[ωB97M-V/C-PCM//B3LYP-D4] aqueous cleavage of the Si-Si bond of Si(OH)-Si at a corner of a ten-atom cage cut from silicon and capped with H, as on a (111) face (a cluster model of silicon) by water (helped by H3PO4), 3 further explicit waters, etchant at 1 mol/L, associative path (remark: this method missed its lab check): Gibbs energy of the reactant complex relative to the separated reactants (25 °C) = 12.5 kJ/mol, Gibbs energy of the first transition state relative to the separated reactants (Si-O forms and H transfer, 25 °C) = 95.0 kJ/mol, Gibbs energy of the first intermediate relative to the separated reactants (adduct, 25 °C) = 89.4 kJ/mol, Gibbs energy of the second intermediate relative to the separated reactants (with the bond broken and a new group on the center, 25 °C) = 102.4 kJ/mol, Gibbs energy of the product complex relative to the separated reactants (25 °C) = -52.2 kJ/mol
[PBE0-D3(BJ)/SMD//B3LYP-D4] the aqueous oxidation of the Si-C bond of Si(OSiH3)2(OH)-CH3 (a cluster model of a low-k organosilicate) by HO2⁻, 3 further explicit waters, etchant at 1 mol/L, multistep oxidation (remark: this method missed its lab check): Gibbs energy of the reactant complex relative to the separated reactants (25 °C) = -8.7 kJ/mol, Gibbs energy of the first transition state relative to the separated reactants (Si-O forms, 25 °C) = 41.5 kJ/mol, Gibbs energy of the intermediate relative to the separated reactants (adduct, 25 °C) = 30.3 kJ/mol, Gibbs energy of the second transition state relative to the separated reactants (C-O forms, Si-C breaks, O-O breaks and H transfer, 25 °C) = 108.2 kJ/mol, Gibbs energy of the product complex relative to the separated reactants (25 °C) = -340.9 kJ/mol
[PBE0-D3(BJ)/SMD//B3LYP-D4] Ge(OH)–OGeOH + H₃O⁺(aq) (Ge–O acid hydrolysis, GeO cluster model), 3 further explicit waters, etchant at 1 mol/L, associative path (remark: this method missed its lab check): Gibbs energy of the reactant complex relative to the separated reactants (25 °C) = 16.2 kJ/mol, Gibbs energy of the first transition state relative to the separated reactants (Ge-O forms, 25 °C) = 22.7 kJ/mol, Gibbs energy of the first intermediate relative to the separated reactants (adduct, 25 °C) = -7.3 kJ/mol, Gibbs energy of the second transition state relative to the separated reactants (H transfer, 25 °C) = 0.8 kJ/mol, Gibbs energy of the second intermediate relative to the separated reactants (adduct, 25 °C) = -10.7 kJ/mol, Gibbs energy of the third intermediate relative to the separated reactants (adduct, 25 °C) = 16.3 kJ/mol
[ωB97M-V/SMD//B3LYP-D4] aqueous wet-etch step in which water, with help from H₃PO₄, breaks the Si-O bond of the low-k OSG model Si(CH₃)₃-OH, 3 further explicit waters, etchant at 1 mol/L, associative path (remark: this method missed its lab check): Gibbs energy of the reactant complex relative to the separated reactants (25 °C) = 24.8 kJ/mol, Gibbs energy of the first transition state relative to the separated reactants (Si-O forms and H transfer, 25 °C) = 76.7 kJ/mol, Gibbs energy of the intermediate relative to the separated reactants (adduct, 25 °C) = 76.6 kJ/mol, Gibbs energy of the product complex relative to the separated reactants (25 °C) = 12.3 kJ/mol
[r²SCAN-D4/SMD//B3LYP-D4] wet HF etching of the Si–O bond in Si(CH₃)₂–O of the cyclic organosilicate low-k model Si(CH₃)₂O(SiH₂O)₃, aqueous, 3 further explicit waters, etchant at 1 mol/L, associative path (remark: this method missed its lab check): Gibbs energy of the reactant complex relative to the separated reactants (25 °C) = 30.4 kJ/mol, Gibbs energy of the intermediate relative to the separated reactants (adduct, 25 °C) = 92.2 kJ/mol, Gibbs energy of the product complex relative to the separated reactants (25 °C) = 20.1 kJ/mol
[PBE0-D3(BJ)/SMD//B3LYP-D4] aqueous Zn(OH)(H₂O)₂-TeH + H₃PO₄ reaction (Zn–Te cleavage, ZnTe cluster model), 3 further explicit waters, etchant at 1 mol/L, a path on which the metal first binds the new group (remark: this method missed its lab check; includes the metal's uptake of water; the metal may hold too few waters): Gibbs energy of the reactant complex relative to the separated reactants (25 °C) = -49.1 kJ/mol, Gibbs energy of the first transition state relative to the separated reactants (Zn-O forms, 25 °C) = -22.6 kJ/mol, Gibbs energy of the intermediate relative to the separated reactants (with the bond whole and a new group other than water on the metal, 25 °C) = -63.0 kJ/mol, Gibbs energy of the second transition state relative to the separated reactants (Zn-Te breaks, 25 °C) = -16.3 kJ/mol, Gibbs energy of the product complex relative to the separated reactants (25 °C) = -19.6 kJ/mol
[ωB97M-V/SMD//B3LYP-D4] cleavage of the Si–O bond by aqueous OH⁻ in the Si(OSiH₃)F₂-OSiH₃ cluster model of SiO₂, 1 further explicit water, etchant at 1 mol/L, associative path (remark: this method missed its lab check; with so few waters the separated reactants lie too high, so the etchant seems too reactive): Gibbs energy of the reactant complex relative to the separated reactants (25 °C) = 20.9 kJ/mol, Gibbs energy of the intermediate relative to the separated reactants (adduct, 25 °C) = -84.8 kJ/mol, Gibbs energy of the second transition state relative to the separated reactants (Si-O breaks and H transfer, 25 °C) = -19.8 kJ/mol, Gibbs energy of the product complex relative to the separated reactants (25 °C) = -75.2 kJ/mol
[LC-ωPBE-D3(BJ)/SMD//B3LYP-D4] the aqueous cleavage of the Zr-O bond of Zr(OSiH3)2(OH)-OSiH3 (a cluster model of a silicate of Zr) by HF, 3 further explicit waters, etchant at 1 mol/L, a path on which the metal first binds the new group (remark: this method missed its lab check; includes the metal's uptake of water; the metal may hold too few waters; forms with a further bridge, which can be much lower, were left out): Gibbs energy of the reactant complex relative to the separated reactants (25 °C) = -44.9 kJ/mol, Gibbs energy of the first transition state relative to the separated reactants (Zr-F forms, 25 °C) = 0.6 kJ/mol, Gibbs energy of the first intermediate relative to the separated reactants (with the bond whole and a new group other than water on the metal, 25 °C) = -67.9 kJ/mol, Gibbs energy of the second transition state relative to the separated reactants (2 H transfers, 25 °C) = -38.3 kJ/mol, Gibbs energy of the second intermediate relative to the separated reactants (with the bond whole and a new group other than water on the metal, 25 °C) = -45.2 kJ/mol, Gibbs energy of the third transition state relative to the separated reactants (Zr-O breaks, 25 °C) = -14.1 kJ/mol
[LC-ωPBE-D3(BJ)/SMD//B3LYP-D4] the aqueous cleavage of the Si-N bond of SiF2-NH in the ring SiF2NH(SiH2NH) (a cluster model of silicon nitride) by acid hydrolysis with H3O⁺, 3 further explicit waters, etchant at 1 mol/L, direct path with no adduct (remark: this method missed its lab check): Gibbs energy of the reactant complex relative to the separated reactants (25 °C) = 34.8 kJ/mol, Gibbs energy of the product complex relative to the separated reactants (25 °C) = -106.4 kJ/mol
[r²SCAN-D4/SMD//B3LYP-D4] the aqueous cleavage of the Si-O bond of Si(OH)3-OB(OH)2 (a cluster model of borosilicate glass) by H2PO4⁻, 3 further explicit waters, etchant at 1 mol/L, associative path (remark: this method missed its lab check): Gibbs energy of the reactant complex relative to the separated reactants (25 °C) = -8.8 kJ/mol, Gibbs energy of the first transition state relative to the separated reactants (Si-O forms, 25 °C) = 19.7 kJ/mol, Gibbs energy of the intermediate relative to the separated reactants (adduct, 25 °C) = 16.4 kJ/mol, Gibbs energy of the second transition state relative to the separated reactants (Si-O breaks and H transfer, 25 °C) = 41.8 kJ/mol, Gibbs energy of the product complex relative to the separated reactants (25 °C) = -4.1 kJ/mol
[LC-ωPBE-D3(BJ)/SMD//B3LYP-D4] Si(OH)F₂-CH₂SiH₃ (SiC or SiCO model cluster), Si-C bond cleavage by two HF in water, 3 further explicit waters, etchant at 1 mol/L, its parts already together, associative path (remark: this method missed its lab check): Gibbs energy of the reactant complex relative to the separated reactants (25 °C) = 28.7 kJ/mol, Gibbs energy of the first transition state relative to the separated reactants (Si-F forms and 4 H transfers, 25 °C) = 48.9 kJ/mol, Gibbs energy of the first intermediate relative to the separated reactants (adduct, 25 °C) = 27.8 kJ/mol, Gibbs energy of the second transition state relative to the separated reactants (Si-F forms and H transfer, 25 °C) = 56.4 kJ/mol, Gibbs energy of the second intermediate relative to the separated reactants (adduct, 25 °C) = 44.1 kJ/mol, Gibbs energy of the third transition state relative to the separated reactants (Si-C breaks and 3 H transfers, 25 °C) = 142.0 kJ/mol
[PBE0-D3(BJ)/SMD//B3LYP-D4] HO₂⁻ oxidation of the Si-Si bond in SiF₃-SiF₃, a cluster model of silicon, in water, 3 further explicit waters, etchant at 1 mol/L, multistep oxidation (remark: this method missed its lab check): Gibbs energy of the reactant complex relative to the separated reactants (25 °C) = 23.5 kJ/mol, Gibbs energy of the first transition state relative to the separated reactants (Si-O forms, 25 °C) = 28.8 kJ/mol, Gibbs energy of the first intermediate relative to the separated reactants (adduct, 25 °C) = -98.7 kJ/mol, Gibbs energy of the second transition state relative to the separated reactants (Si-O forms, 25 °C) = -78.5 kJ/mol, Gibbs energy of the second intermediate relative to the separated reactants (adduct, 25 °C) = -88.0 kJ/mol, Gibbs energy of the third transition state relative to the separated reactants (Si-O forms, Si-Si breaks, O-O breaks and 3 H transfers, 25 °C) = -73.6 kJ/mol
[ωB97M-V/SMD//B3LYP-D4] cleavage of the Si–O bond by aqueous OH⁻ in the Si(OH)₂F-OSiH₃ cluster model of SiO₂, 4 further explicit waters, etchant at 1 mol/L, associative path (remark: this method missed its lab check): Gibbs energy of the reactant complex relative to the separated reactants (25 °C) = -33.9 kJ/mol, Gibbs energy of the first transition state relative to the separated reactants (Si-O forms and 2 H transfers, 25 °C) = 26.4 kJ/mol, Gibbs energy of the intermediate relative to the separated reactants (adduct, 25 °C) = -27.9 kJ/mol, Gibbs energy of the second transition state relative to the separated reactants (Si-O breaks, 25 °C) = 8.9 kJ/mol, Gibbs energy of the product complex relative to the separated reactants (25 °C) = -21.9 kJ/mol
[ωB97M-V/SMD//B3LYP-D4] the aqueous cleavage of the Si-N bond of Si(NH2)3-NH2 (a cluster model of silicon nitride) by H3PO4, 6 further explicit waters, etchant at 1 mol/L, associative path (remark: this method missed its lab check): Gibbs energy of the reactant complex relative to the separated reactants (25 °C) = -19.3 kJ/mol, Gibbs energy of the first transition state relative to the separated reactants (Si-O forms and H transfer, 25 °C) = 1.4 kJ/mol, Gibbs energy of the intermediate relative to the separated reactants (adduct, 25 °C) = -83.2 kJ/mol, Gibbs energy of the second transition state relative to the separated reactants (Si-N breaks, 25 °C) = -42.5 kJ/mol, Gibbs energy of the product complex relative to the separated reactants (25 °C) = -108.9 kJ/mol
[PBE0-D3(BJ)/SMD//B3LYP-D4] aqueous cleavage of the Si-As bond of SiF3-AsH2 (a cluster model of arsenic-doped silicon) by water, 3 further explicit waters, in pure water, associative path (remark: this method missed its lab check): Gibbs energy of the reactant complex relative to the separated reactants (25 °C) = 31.8 kJ/mol, Gibbs energy of the first intermediate relative to the separated reactants (adduct, 25 °C) = 17.1 kJ/mol, Gibbs energy of the second intermediate relative to the separated reactants (adduct, 25 °C) = 15.1 kJ/mol, Gibbs energy of the third transition state relative to the separated reactants (Si-As breaks and 2 H transfers, 25 °C) = 44.0 kJ/mol, Gibbs energy of the product complex relative to the separated reactants (25 °C) = -47.6 kJ/mol
[r²SCAN-D4/SMD//B3LYP-D4] the aqueous cleavage of the Ga-O bond of Ga(OH)2(H2O)-OZn(OH)(H2O)2 (a cluster model of an oxide of In, Ga, Zn or Sn, such as IGZO or ITO) by H2O2 (keeping its O-O bond), 3 further explicit waters, etchant at 1 mol/L, a path on which the metal first binds the new group (remark: this method missed its lab check; includes the metal's uptake of water; the metal may hold too few waters; forms with a further bridge, which can be much lower, were left out): Gibbs energy of the reactant complex relative to the separated reactants (25 °C) = -22.0 kJ/mol, Gibbs energy of the first transition state relative to the separated reactants (Ga-O forms and H transfer, 25 °C) = -10.1 kJ/mol, Gibbs energy of the intermediate relative to the separated reactants (with the bond whole and a new group other than water on the metal, 25 °C) = -11.4 kJ/mol, Gibbs energy of the second transition state relative to the separated reactants (Ga-O breaks, 25 °C) = 14.7 kJ/mol
[ωB97M-V/SMD//B3LYP-D4] Ge-Ge bond cleavage by F⁻ in the germanium cluster model GeH₂(GeH₃)-GeH₃ in water, no further explicit waters, etchant at 1 mol/L, direct path with no adduct (remark: this method missed its lab check; with so few waters the separated reactants lie too high, so the etchant seems too reactive): Gibbs energy of the reactant complex relative to the separated reactants (25 °C) = 16.5 kJ/mol, Gibbs energy of the product complex relative to the separated reactants (25 °C) = 55.1 kJ/mol
[DLPNO-CCSD(T)/CBS//B3LYP-D4 plus ωB97M-V/SMD solvation] aq. H₂O₂ oxidation of SiH₂(GeH₃)-GeH₃ (Si-Ge bond, SiGe cluster model), 1 further explicit water, etchant at 1 mol/L, one-step oxidation (remark: this method missed its lab check): Gibbs energy of the reactant complex relative to the separated reactants (25 °C) = 29.2 kJ/mol, Gibbs energy of the transition state relative to the separated reactants (Si-O forms, Ge-O forms, Si-Ge breaks and O-O breaks, 25 °C) = 151.1 kJ/mol, Gibbs energy of the product complex relative to the separated reactants (25 °C) = -404.2 kJ/mol
[LC-ωPBE-D3(BJ)/SMD//B3LYP-D4] aqueous cleavage of the Si-N bond of Si(NH₂)(OH)₂-NH₂ (a cluster model of silicon nitride) by the HO₂⁻ anion with its O-O bond intact, 3 further explicit waters, etchant at 1 mol/L, associative path (remark: this method missed its lab check): Gibbs energy of the reactant complex relative to the separated reactants (25 °C) = 11.9 kJ/mol, Gibbs energy of the first transition state relative to the separated reactants (Si-O forms, 25 °C) = 36.1 kJ/mol, Gibbs energy of the first intermediate relative to the separated reactants (adduct, 25 °C) = 19.6 kJ/mol, Gibbs energy of the second transition state relative to the separated reactants (2 H transfers, 25 °C) = 32.1 kJ/mol, Gibbs energy of the second intermediate relative to the separated reactants (adduct, 25 °C) = -2.5 kJ/mol, Gibbs energy of the third transition state relative to the separated reactants (Si-N breaks, 25 °C) = 15.2 kJ/mol
[LC-ωPBE-D3(BJ)/SMD//B3LYP-D4] water-induced Si–Ge bond scission in aqueous SiF₃-Ge(GeH₃)₃ (a molecular model of SiGe), 3 further explicit waters, in pure water, associative path (remark: this method missed its lab check): Gibbs energy of the reactant complex relative to the separated reactants (25 °C) = 25.8 kJ/mol, Gibbs energy of the first transition state relative to the separated reactants (Si-O forms and H transfer, 25 °C) = 57.3 kJ/mol, Gibbs energy of the first intermediate relative to the separated reactants (adduct, 25 °C) = 14.3 kJ/mol, Gibbs energy of the second transition state relative to the separated reactants (Si-Ge breaks, 25 °C) = 97.3 kJ/mol, Gibbs energy of the second intermediate relative to the separated reactants (with the bond broken and a new group on the center, 25 °C) = 77.8 kJ/mol, Gibbs energy of the product complex relative to the separated reactants (25 °C) = -55.5 kJ/mol
[ωB97M-V/C-PCM//B3LYP-D4] NH₃-assisted Si-N hydrolysis step in aqueous etching of SiCN (modeled by the Si(CH₃)(NH₂)₂-NHSiH₃ cluster), 3 further explicit waters, etchant at 1 mol/L, associative path (remark: this method missed its lab check): Gibbs energy of the reactant complex relative to the separated reactants (25 °C) = 27.0 kJ/mol, Gibbs energy of the first intermediate relative to the separated reactants (adduct, 25 °C) = 83.8 kJ/mol, Gibbs energy of the second intermediate relative to the separated reactants (adduct, 25 °C) = 15.0 kJ/mol, Gibbs energy of the third intermediate relative to the separated reactants (adduct, 25 °C) = 59.6 kJ/mol, Gibbs energy of the fourth intermediate relative to the separated reactants (adduct, 25 °C) = 44.6 kJ/mol, Gibbs energy of the product complex relative to the separated reactants (25 °C) = -5.2 kJ/mol
[PBE0-D3(BJ)/SMD//B3LYP-D4] Ga–N bond cleavage in Ga(NH₂)₂(NH₃)-NHGa(NH₂)₂(NH₃) (a cluster model of GaN) by HF together with H₃O⁺ in aqueous solution, 3 further explicit waters, etchant at 1 mol/L, its parts already together, a path on which the metal first binds the new group (remark: this method missed its lab check; includes the metal's uptake of water; the metal may hold too few waters; forms with a further bridge, which can be much lower, were left out): Gibbs energy of the reactant complex relative to the separated reactants (25 °C) = -293.2 kJ/mol, Gibbs energy of the first transition state relative to the separated reactants (Ga-F forms, 25 °C) = -268.5 kJ/mol, Gibbs energy of the intermediate relative to the separated reactants (with the bond whole and a new group other than water on the metal, 25 °C) = -310.2 kJ/mol, Gibbs energy of the second transition state relative to the separated reactants (Ga-N breaks, 25 °C) = -244.7 kJ/mol, Gibbs energy of the product complex relative to the separated reactants (25 °C) = -315.0 kJ/mol
[LC-ωPBE-D3(BJ)/SMD//B3LYP-D4] aqueous reaction Si(NH₂)₂(OH)-NHSiH₃ + OH⁻ (Si–N scission, SiN_x cluster model), 2 further explicit waters, etchant at 1 mol/L, associative path (remark: this method missed its lab check): Gibbs energy of the reactant complex relative to the separated reactants (25 °C) = -1.2 kJ/mol, Gibbs energy of the first transition state relative to the separated reactants (Si-O forms and H transfer, 25 °C) = 64.2 kJ/mol, Gibbs energy of the intermediate relative to the separated reactants (adduct, 25 °C) = 22.1 kJ/mol, Gibbs energy of the second transition state relative to the separated reactants (Si-N breaks and 2 H transfers, 25 °C) = 53.5 kJ/mol, Gibbs energy of the product complex relative to the separated reactants (25 °C) = -25.1 kJ/mol
[ωB97M-V/SMD//B3LYP-D4] aqueous Ge(SiH₃)₃-OH + HF reaction (Ge–O cleavage, SiGe cluster model), 3 further explicit waters, etchant at 1 mol/L, direct path with no adduct (remark: this method missed its lab check): Gibbs energy of the reactant complex relative to the separated reactants (25 °C) = 17.7 kJ/mol, Gibbs energy of the transition state relative to the separated reactants (Ge-F forms, Ge-O breaks and 4 H transfers, 25 °C) = 70.4 kJ/mol, Gibbs energy of the product complex relative to the separated reactants (25 °C) = 2.2 kJ/mol